* zinc-blende GaSb (F-43m, no. 216), Co atom occupying a Ga lattice site ($\mathrm{Co_{Ga}}$), charge -1, 3 unpaired electrons: DFT-PBEsol (remark: the host's gap nearly or wholly closes in this functional) on-site force constant of Co along the softest direction 9.5 eV/Å², on-site IFC of Co (intermediate axis) 9.8 eV/Å², largest eigenvalue of the on-site force-constant matrix of Co 9.8 eV/Å²